Q: What does rVV10 give for litharge-type tin monoxide?
A: The elastic modulus C33 is 33.15 GPa and the elastic modulus C44 is 23.53 GPa.